Calculated properties

Compound, Symmetry, Case, Theory, Remark, Result
La3Ni2Si3, "Cmcm, #63", "(110) facet, film thickness 7.6 Å", GGA-PBEsol, -, density of states within about 0.2 eV of the Fermi energy 0.843 states/eV per atom
LaTi2Ga4, "I4/mmm, #139", "(101) facet, film thickness 12.7 Å", PET-OMAD-S (machine-learned potential), -, specific surface energy 1.13 J/m^2
Sr2Au6AgZn, "C2/m, #12", "neutral zinc self-interstitial (Zn_i), 30-atom simulation cell", HISS, -, density of states within about 0.4 eV of the Fermi energy 0.279 states/eV per atom
TaAs, "I4_1md, #109", "silver on the tantalum site (Ag_Ta), 1-in-18 replacement", PET-OMat-S (machine-learned potential), -, substitution energy 2.69 eV
CaMgGa2Al, "I-4m2, #119", "(100) facet, film thickness 6.4 Å", HSE, -, calculated E_gap 0.00 eV
Zr2CoNiSi2, Pmc21, -, PET-OMat-S (machine-learned potential), -, V/N 14.9 Å³/atom
Hf2Ta2C3, R3m, -, BEEF-vdW, doubtful: it includes the strain energy of another functional's geometry, formation energy per atom -0.72 eV atom⁻¹
CoRuP2, "P2_1/m, #11", "(001) facet, film thickness 17.3 Å", r²SCAN, -, avg. NN distance rNN 2.235 Å; extent of the slab's atomic coordinates along the surface normal 16.46 Å; shortest interatomic distance 2.131 Å
Sc6In2N, "Fm-3m, #225", "(111) facet, film thickness 20.6 Å", HISS, -, calculated E_gap 0.00 eV
Mg2ZnO3, "P4/nmm, #129", -, r²SCAN, -, formation energy per atom -2.55 eV atom⁻¹
YPd5Si, "P4/mmm, #123", "copper on the palladium site (Cu_Pd) (12-fold site), 1-in-20 replacement", r²SCAN, -, unit-cell edge length a 4.022 Å; length of lattice vector c 7.030 Å; avg. dopant–NN distance (12 neighbors) 2.876 Å; change in average atomic volume -0.387 %
WTiO4, "P2_1, #4", "neutral titanium vacancy (V_Ti), 24-atom simulation cell", HSE, -, calculated maximum gap around the Fermi energy 2.780 eV; calculated HOMO-LUMO gap 0.000 eV